{"compound": "gaseous TiBr3", "system": "name: titanium tribromide", "method": "CCSD(T)//ωB97X-D3(BJ)", "remark": "a large triples correction", "vertical ionization energy [eV]": 8.67}
{"compound": "gaseous BMe(OtBu)", "system": "name: (tert-butoxo)(methyl)boron", "method": "CCSD(T)//ωB97X-D3(BJ)", "remark": "not checked against measurements", "vertical ionization energy [eV]": 6.93, "adiabatic ionization energy [eV]": 5.29, "adiabatic electron affinity [eV]": 0.19, "anion vertical detachment energy [eV]": 0.46}
{"compound": "gaseous TaCl3I", "system": "name: trichloroiodotantalum", "method": "CCSD(T)//ωB97X-D3(BJ)", "remark": "not checked against measurements", "vertical ionization energy [eV]": 7.19, "adiabatic ionization energy [eV]": 6.97, "adiabatic electron affinity [eV]": 2.01}
{"compound": "gaseous RhCp(PH3)", "system": "name: (cyclopentadienyl)(phosphine)rhodium", "method": "ωB97M-V//ωB97X-D3(BJ)", "remark": "not checked against measurements; a ground state's spin is unsure", "vertical ionization energy [eV]": 6.40, "adiabatic ionization energy [eV]": 6.11, "vertical electron affinity [eV]": 0.60, "adiabatic electron affinity [eV]": 0.92}
{"compound": "gaseous NiCl2(cod)", "system": "name: dichloro(1,5-cyclooctadiene)nickel", "method": "r2SCAN-D4//ωB97X-D3(BJ)", "remark": "not checked against measurements", "vertical ionization energy [eV]": 8.42, "adiabatic ionization energy (the cation is rearranged) [eV]": 8.01, "vertical electron affinity [eV]": 1.78, "adiabatic electron affinity [eV]": 2.40}
{"compound": "gaseous Ti(OEt)", "system": "name: ethoxotitanium", "method": "PBE0-D3(BJ)//ωB97X-D3(BJ)", "remark": "not checked against measurements; a ground state's spin is unsure", "vertical ionization energy [eV]": 6.23, "adiabatic ionization energy [eV]": 6.03, "vertical electron affinity [eV]": 0.56, "adiabatic electron affinity [eV]": 0.61}
{"compound": "gaseous Ir(O)H", "system": "name: hydridooxoiridium", "method": "PBE0-D3(BJ)//ωB97X-D3(BJ)", "remark": "not checked against measurements", "vertical ionization energy [eV]": 9.33, "adiabatic ionization energy [eV]": 9.30, "vertical electron affinity [eV]": 1.75, "adiabatic electron affinity [eV]": 1.98, "anion vertical detachment energy [eV]": 2.18}
{"compound": "gaseous Sn(OH)(dmamp)", "system": "name: (1-dimethylamino-2-methyl-2-propoxo)(hydroxo)tin", "method": "r2SCAN-D4//ωB97X-D3(BJ)", "remark": "not checked against measurements", "vertical ionization energy [eV]": 7.90, "adiabatic ionization energy [eV]": 7.55, "adiabatic electron affinity (the anion is rearranged) [eV]": 0.12, "anion vertical detachment energy (the anion is rearranged) [eV]": 1.15}
{"compound": "gaseous YI2(OH)", "system": "name: hydroxodiiodoyttrium", "method": "B2GP-PLYP-D3(BJ)//ωB97X-D3(BJ)", "remark": "not checked against measurements", "vertical ionization energy [eV]": 9.25, "adiabatic ionization energy (the cation is rearranged) [eV]": 8.68, "adiabatic electron affinity [eV]": 1.27}
{"compound": "gaseous MoOF", "system": "name: fluorooxomolybdenum", "method": "r2SCAN-D4//ωB97X-D3(BJ)", "remark": "not checked against measurements", "vertical ionization energy [eV]": 8.73, "adiabatic ionization energy [eV]": 8.61, "vertical electron affinity [eV]": 1.04, "adiabatic electron affinity [eV]": 1.09, "anion vertical detachment energy [eV]": 1.11}
{"compound": "gaseous CHI3", "system": "name: triiodomethane", "method": "PBE0-D3(BJ)//ωB97X-D3(BJ)", "vertical ionization energy [eV]": 8.83}
{"compound": "gaseous Nb(NEt2)", "system": "name: (diethylamido)niobium", "method": "r2SCAN-D4//ωB97X-D3(BJ)", "remark": "not checked against measurements", "vertical ionization energy [eV]": 6.12, "adiabatic ionization energy (the cation is rearranged) [eV]": 5.75, "vertical electron affinity [eV]": 0.27, "adiabatic electron affinity [eV]": 0.34, "anion vertical detachment energy [eV]": 0.35}
{"compound": "gaseous Ti(MeCp)I3", "system": "name: triiodo(methylcyclopentadienyl)titanium", "method": "r2SCAN-D4//ωB97X-D3(BJ)", "remark": "not checked against measurements", "vertical ionization energy [eV]": 8.06, "adiabatic ionization energy (the cation is rearranged) [eV]": 8.22, "adiabatic electron affinity [eV]": 2.32}
{"compound": "gaseous CHCl", "system": "name: chloromethylene", "method": "ωB97M-V//ωB97X-D3(BJ)", "remark": "a ground state's spin is unsure", "vertical ionization energy [eV]": 9.78, "adiabatic ionization energy [eV]": 9.14, "adiabatic electron affinity [eV]": 1.17}
{"compound": "gaseous ReBr4", "system": "name: rhenium tetrabromide", "method": "r2SCAN-D4//ωB97X-D3(BJ)", "remark": "not checked against measurements", "vertical ionization energy [eV]": 7.95, "adiabatic ionization energy [eV]": 7.55, "vertical electron affinity [eV]": 2.41, "adiabatic electron affinity [eV]": 3.22, "anion vertical detachment energy [eV]": 3.90}
{"compound": "gaseous CF3CH2", "system": "name: 2,2,2-trifluoroethyl radical", "method": "r2SCAN-D4//ωB97X-D3(BJ)", "remark": "not checked against measurements", "vertical ionization energy [eV]": 10.83, "adiabatic ionization energy (the cation is rearranged) [eV]": 9.04, "vertical electron affinity [eV]": 0.76, "anion vertical detachment energy [eV]": 1.84}
{"compound": "gaseous TiI3", "system": "name: titanium triiodide", "method": "PBE0-D3(BJ)//ωB97X-D3(BJ)", "vertical ionization energy [eV]": 8.37}
{"compound": "gaseous B(SH)2", "system": "name: bis(sulfanyl)boron", "method": "r2SCAN-D4//ωB97X-D3(BJ)", "remark": "not checked against measurements", "vertical ionization energy [eV]": 8.19, "adiabatic ionization energy [eV]": 7.10, "vertical electron affinity [eV]": 0.34, "adiabatic electron affinity [eV]": 0.97, "anion vertical detachment energy [eV]": 1.42}
{"compound": "gaseous TeO3", "system": "name: tellurium trioxide", "method": "r2SCAN-D4//ωB97X-D3(BJ)", "remark": "not checked against measurements", "vertical ionization energy [eV]": 12.01, "adiabatic ionization energy [eV]": 11.44, "vertical electron affinity [eV]": 2.47, "anion vertical detachment energy [eV]": 4.30}
{"compound": "gaseous CF3Cl", "system": "name: chlorotrifluoromethane", "method": "PBE0-D3(BJ)//ωB97X-D3(BJ)", "vertical ionization energy [eV]": 12.86, "adiabatic ionization energy [eV]": 12.20}
{"compound": "gaseous SOBr", "system": "name: bromooxosulfur", "method": "PBE0-D3(BJ)//ωB97X-D3(BJ)", "remark": "not checked against measurements", "vertical ionization energy [eV]": 9.66, "adiabatic ionization energy [eV]": 9.49, "vertical electron affinity [eV]": 1.52}
{"compound": "gaseous ZrF(NH2)", "system": "name: amidofluorozirconium", "method": "r2SCAN-D4//ωB97X-D3(BJ)", "remark": "not checked against measurements; a ground state's spin is unsure", "vertical ionization energy [eV]": 6.75, "adiabatic ionization energy [eV]": 6.46, "vertical electron affinity [eV]": 0.56, "adiabatic electron affinity [eV]": 0.57}
{"compound": "gaseous NOI", "system": "name: iodooxonitrogen", "method": "ωB97M-V//ωB97X-D3(BJ)", "remark": "not checked against measurements", "vertical ionization energy [eV]": 9.49, "adiabatic ionization energy [eV]": 9.00, "vertical electron affinity [eV]": 1.71, "adiabatic electron affinity (the anion is in loosely held pieces) [eV]": 2.63}
{"compound": "gaseous Si(SiH3)Cl3", "system": "name: trichloro(silyl)silane", "method": "B2GP-PLYP-D3(BJ)//ωB97X-D3(BJ)", "vertical ionization energy [eV]": 10.57, "adiabatic ionization energy [eV]": 9.65}
{"compound": "gaseous NbF5(CO)", "system": "name: carbonylpentafluoroniobium", "method": "PBE0-D3(BJ)//ωB97X-D3(BJ)", "remark": "not checked against measurements", "vertical ionization energy [eV]": 13.83, "adiabatic ionization energy (the cation is rearranged) [eV]": 11.51, "vertical electron affinity [eV]": 1.04, "adiabatic electron affinity [eV]": 2.18, "anion vertical detachment energy [eV]": 3.05}
{"compound": "gaseous RuBr2(CO)", "system": "name: dibromo(carbonyl)ruthenium", "method": "B2GP-PLYP-D3(BJ)//ωB97X-D3(BJ)", "remark": "not checked against measurements", "vertical ionization energy [eV]": 9.03, "vertical electron affinity [eV]": 3.22, "adiabatic electron affinity [eV]": 3.41, "anion vertical detachment energy [eV]": 3.47}
{"compound": "gaseous CrF2", "system": "name: chromium difluoride", "method": "r2SCAN-D4//ωB97X-D3(BJ)", "remark": "not checked against measurements", "vertical ionization energy [eV]": 9.91, "adiabatic ionization energy [eV]": 9.64, "vertical electron affinity [eV]": 1.14, "adiabatic electron affinity [eV]": 1.60}
{"compound": "gaseous TiCl2Br", "system": "name: bromodichlorotitanium", "method": "CCSD(T)//ωB97X-D3(BJ)", "remark": "a large triples correction", "vertical ionization energy [eV]": 8.95}
{"compound": "gaseous AlMe3(CO)", "system": "name: carbonyltrimethylaluminium", "method": "r2SCAN-D4//ωB97X-D3(BJ)", "remark": "not checked against measurements", "vertical ionization energy [eV]": 9.06, "adiabatic ionization energy [eV]": 8.35, "adiabatic electron affinity [eV]": 0.76, "anion vertical detachment energy [eV]": 1.56}
{"compound": "gaseous SeH(OiPr)", "system": "name: hydrido(isopropoxo)selenium", "method": "B2GP-PLYP-D3(BJ)//ωB97X-D3(BJ)", "remark": "not checked against measurements", "vertical ionization energy [eV]": 8.96, "adiabatic electron affinity [eV]": 0.60, "anion vertical detachment energy [eV]": 2.42}
{"compound": "gaseous AsOCl2", "system": "name: dichlorooxoarsenic", "method": "r2SCAN-D4//ωB97X-D3(BJ)", "remark": "not checked against measurements", "vertical ionization energy [eV]": 10.59, "adiabatic ionization energy [eV]": 9.67, "vertical electron affinity [eV]": 3.43, "adiabatic electron affinity [eV]": 4.08, "anion vertical detachment energy [eV]": 4.40}
{"compound": "gaseous CrBr4", "system": "name: chromium tetrabromide", "method": "r2SCAN-D4//ωB97X-D3(BJ)", "remark": "not checked against measurements; the double hybrid and the other functionals disagree", "vertical ionization energy [eV]": 9.29}